DFT results

Formula & Symmetry & Case & Theory & Remark & Result \\
\hline
tetragonal BaO$_3$Ti & No. 99 & Co substituting for Ba & DFT (r2SCAN) & the perfect host is probably unstable at 0 K & d$_{NN}$(Co–O) at q = +2 1.78 Å; Co off-site displacement, q = +2 1.45 Å; d$_{NN}$(Co–O) at q = +1 1.84 Å; Co off-site displacement, q = +1 1.39 Å; d$_{NN}$(Co–O) at q = 0 2.02 Å; Co off-site displacement, q = 0 1.14 Å \\
RuAl & Pm-3m & Ni on Al's site, rich limits set by the pure elements or spontaneous vacancies, ignoring other compounds & PBEsol on r2SCAN geometries & not checked against measurements & Ni impurity formation energy in the Ru-rich limit, referenced to bulk Ni 0.60 eV; Ni impurity formation energy in the Al-rich limit, referenced to bulk Ni 1.85 eV \\
cyclo[CH(O)CHCHCHCHCH](ads) + O(ads) → cyclo[CCHCH(O)CHCHCH](ads) + OH(ads) on Ir(111) & - & - & non-spin-polarized r2SCAN+rVV10//rev-vdW-DF2 in VASP & the same calculation in rev-vdW-DF2 missed its lab check; these minima needn't be the lowest & forward barrier height from the neighboring reactant-side minimum to the saddle point 1.741 eV; reverse barrier height measured from the first local minimum past the saddle point 0.882 eV \\
clean (100) surface of TiN & - & reaction Hf(NMe2)4 → C8H23HfN4* + H* (by C-H scission, on the surface's metal atoms; Hf(NMe2)4 = tetrakis(dimethylamido)hafnium) at a full inhibitor layer of bis(dimethylamino)dimethylsilane (bound by SiMe2(NMe2)2 → SiC4H12N* + C2H6N*; 1.1 per nm²), less one molecule per cell,, 1.78 nm² of surface per supercell & optB88-vdW//r2SCAN+rVV10 & not checked against measurements; no path to this product was searched & reaction energy to the adsorbed products, relative to the separated reactants -2.20 eV \\
HfO$_2$/SiO$_2$/Si(001) & - & Si atom (bonded to 3 O at 1.63 to 1.65 Å and 1 Si at 2.47 Å; 1.4 Å from the defect's centre; 2.2 Å into the amorphous SiO2 from the Si/SiO2 interface at the channel's lower face) at an O vacancy (charge 0; 0.9 Å into the amorphous SiO2 from the Si/SiO2 interface at the channel's lower face) in a stack & HSE06 ΔSCF & atoms' shifts narrowly missed their lab check; one small model of the interface; the frozen core made Si's shifts 12% too large in test molecules & E$_B$(Si 2p, with defect) − E$_B$(Si 2p, same atom without defect) -0.88 eV \\
α-cristobalite SiO2(101) with 4.9 single silanols per nm² & - & etch step (*O)3GeF + HCl(g) → (*O)2GeClF + *OH (HCl breaking the Ge-O back bond; Ge in place of the reacting Si atom), 1.63 nm² cell & HSE06-D3(BJ)//r2SCAN+rVV10 with a ωB97M-V cluster correction & not checked against measurements & adsorption energy ΔE$_{ads}$ of the unreacted species (more negative = more strongly bound) -0.29 eV; ΔE (separated reactants → product) 0.05 eV \\
amorphous InGaZnO$_4$ & - & O atom (neighbours Zn at 1.97 Å (which has 4 O), Zn at 2.04 Å (3 O), Zn at 2.07 Å (4 O), In at 2.13 Å (5 O); 2.78 Å from the defect) at an O vacancy (charge 0; the missing O was bonded to 1 Ga and 2 Zn; nearest metals Zn at 1.6 Å, Ga at 1.7 Å, Zn at 1.8 Å, Zn at 2.7 Å and Zn at 3.3 Å), smeared by 1 eV, energy axis anchored to the peak position measured for ZnO & LAK with a full core hole on r2SCAN geometries & such values missed their lab check; a learned potential made the glass & O K-edge onset energy (σ = 0.25 Mb) 532.04 eV; O K-edge XAS intensity-weighted average energy (IWAE, 528–548 eV) 538.32 eV; energy position of peak 1 of 5 in the O K-edge X-ray absorption near-edge structure 533.4 eV; O K-edge absorption peak energy (2nd of 5 peaks) 534.7 eV; O K-edge absorption peak energy (3rd of 5 peaks) 537.1 eV; O K-edge XAS peak position (4th of 5 peaks) 544.0 eV \\
the Σ17 (530)[001] symmetric tilt grain boundary in fcc Ag & - & - & DFT (r2SCAN) & not checked against measurements & separation energy per unit area with respect to the crystal's relaxed free surfaces 1.69 J m-2; bulk cleavage energy on the grain boundary planes 2.23 J m-2 \\
O at the asymmetric 61.9° grain boundary (1 -5 5)/(-7 -1 1) (Σ17) in fluorite CoSi2 & - & lowest arrangement found, 3.96 solute atoms per nm² & DFT-PBEsol & not checked against measurements; the solute changed the boundary's structure; a lower structure may exist & average ΔE$_{seg}$ per solute relative to the lowest-energy bulk site in CoSi$_2$ (negative values favor segregation) -1.74 eV \\
OH/4H-SiC(0001) (1 OH on every top-layer Si) & - & C atom (in C5H9N2, which has no bond to the surface; bonded to H, C and N; one of 2 alike) of reacted 1,3-dimethylimidazol-2-ylidene (turned into C5H9N2 (with H from the slab, with no bond to the surface)), surface coverage 1.02 nm⁻² & HSE06 ΔSCF on r2SCAN+rVV10 geometries & not checked against measurements; an idealized termination; other products may be lower & core-level C 1s binding-energy shift (relative to C bonded to H, C and N in gaseous IMe) 1.62 eV \\
F at the Mo(110)/α-quartz SiO$_2$(0001) coincidence interface with O-terminated SiO$_2$ & - & solute coverage 1 atom per 1.19 nm², 17:6 coincidence cell, 4.7° rotation, SiO$_2$ strained -0.9% and -4.3% & DFT-PBEsol & not checked against measurements; an idealized interface, with no sites tried inside the SiO2; the partner has distorted & minimum segregation energy over all sites, relative to a substitutional site in bulk Mo (negative if bound) -4.58 eV \\
N$_3$Nb$_4$ & No. 139 & vacancy-mediated migration of Al, substituting for Nb, as a complex with a vacant Nb site & PBEsol on r2SCAN geometries & the same calculation in r2SCAN missed its lab check & Q at fixed vacancy concentration 3.26 eV \\
first intermediate in the aqueous cleavage of the Si-O bond of Si(OH)2F-OH by HF with H3O⁺ & - & 3 further explicit waters, etchant at 1 mol/L, its parts already together, associative path; at this point: adduct & ωB97M-V/SMD//B3LYP-D4 & - & Wiberg bond index of the Si–O bond to the leaving group 0.64; intrinsic atomic orbital partial charge on the central silicon atom 1.97 e; charge of the departing O atom in the intrinsic atomic orbital basis -0.85 e \\
gaseous RuMe⁺ & - & quintet, cation of: methylruthenium & ωB97X-D3(BJ) & a ground state's spin is unsure & interatomic distance d(Ru-C) 2.021 Å \\
Au$_2$Pb & No. 227 & structure optimized with r2SCAN & r2SCAN with spin–orbit coupling & - & areal ballistic conductance for transport normal to the (001) plane 0.151 ×10¹⁵ S/m²; areal ballistic conductance for transport normal to the (110) plane 0.159 ×10¹⁵ S/m²; areal ballistic conductance for transport normal to the (111) plane 0.160 ×10¹⁵ S/m² \\
O at the asymmetric 33.6° grain boundary (-2 -13 5)/(-3 -3 2) (Σ33) in bcc Mo & - & minimum-energy arrangement found, solute density 5.73 atoms nm⁻² & RPBE & not checked against measurements; a lower structure may exist & mean solute segregation energy relative to the most stable bulk Mo site (negative for binding) -2.66 eV \\
Al3Nb & I4/mmm & Co on Al's site, the 4d Al site, D022 structure & DFT (r2SCAN) & not checked against measurements & relative formation energy of Co (most stable site = 0) under extreme Al-rich conditions, at which a native defect forms at no energy cost 2.10 eV; relative formation energy of Co (most stable site = 0) under extreme Nb-rich conditions, at which a native defect forms at no energy cost 0.00 eV; relative formation energy of Co (most stable site = 0) at chemical potentials midway between the two limits 0.00 eV \\
(Be, Ge)-codoped w-AlN with Be on 25% and Ge on 25% of cation sites & - & σ = 0, monodomain, single SQS configuration, Al$_{24}$Be$_{12}$Ge$_{12}$N$_{48}$ & r2SCAN+rVV10 & - & e33 (clamped-ion) -0.59 C/m²; relaxed-ion minus clamped-ion piezoelectric constant e33 1.55 C/m²; clamped-ion elastic stiffness C33 504 GPa \\
amorphous oxide with a metal composition of In:Ga:Zn = 5:1:6 & - & O atom (bonded to 2 In and 2 Zn; 3.21 Å from the defect) at interstitial H (charge +1; as a hydroxyl; nearest metals Zn at 2.6 Å, In at 2.7 Å, In at 2.7 Å, In at 2.9 Å and Zn at 2.9 Å) & DFT (r2SCAN) & not checked against measurements; a learned potential made the glass; without the cell's charged background, about 0.2 eV higher per unit of positive charge; with the core hole its sign may differ & initial-state ΔBE(O 1s) vs. the O mean in the defect-free film 0.35 eV; ΔE$_B$(O 1s, initial state) with respect to the same site in the defect-free cell 0.29 eV \\
dissociative electron attachment to gas-phase MoH$_2$F yielding F⁻ and MoH$_2$ & - & - & CCSD(T)//ωB97X-D3(BJ) & not checked against measurements & thermochemical threshold E$_{th}$(0 K) 1.84 eV \\
missing Si atom near the interface of SiO$_2$ on the polar faces of 4H-SiC & - & distance 3.2 Å into the 4H-SiC layer from interface 1, 4H-SiC Si-face (0001) / SiO$_2$, site with 4 bonds to C & HISS & one site in one model; the defect moves or rebonds away from this site; the same calculation in HSE06 missed its lab check & Hubbard U of the defect level, U_eff, with q = +1 as the middle charge state 1.41 eV; Hubbard U of the defect level, U_eff, with q = 0 as the middle charge state -1.44 eV; Hubbard U of the defect level, U_eff, with q = -1 as the middle charge state 1.33 eV \\
monoclinic Hf$_{0.5}$Zr$_{0.5}$O$_2$, space group P21/c, doped with beryllium (9.38% of cation sites) and containing 4.69% compensating oxygen vacancies & - & fully relaxed, single Zr$_{15}$Hf$_{14}$Be$_3$O$_{61}$ SQS & r2SCAN+rVV10 & - & ε$_r$^S (static, mean) 17.0; ε$_{min}$^S (static, smallest principal value) 14.9; intermediate principal static dielectric constant at constant strain 17.5; largest eigenvalue of the static dielectric tensor at fixed strain 18.5 \\
O-site F in amorphous In-Ga mixed oxide ([In]:[Ga] = 2:1) & - & E$_F$ at the CBM, chemical potentials referenced to ½F$_2$ and ½O$_2$ & hybrid DFT (HSE06) & a learned potential made the glass; not checked against measurements & site-to-site standard deviation of the formation energy in charge state +1 0.38 eV \\
gaseous SnOI2 & - & name: diiodooxotin & CCSD(T)//ωB97X-D3(BJ) & not checked against measurements; probably a little low, as the bonds to iodine come out too short & EA_vert 1.67 eV; vertical detachment energy (VDE) of the anion 3.68 eV \\